Calculated properties

Crystal	System	Theory	Remark	C_Q(¹⁷O) [MHz]
low-density non-crystalline InGaZnO4 (mass density 5.53 g/cm³)	O atom (bonded to 3 In and 1 Ga; 3.80 Å from the defect) at interstitial H (charge +1; as a hydroxyl; nearest metals Zn at 2.4 Å, Ga at 2.5 Å, Ga at 2.5 Å, In at 2.6 Å and In at 3.0 Å)	HSE06 on r2SCAN geometries	such values missed their lab check; a learned potential made the glass	2.90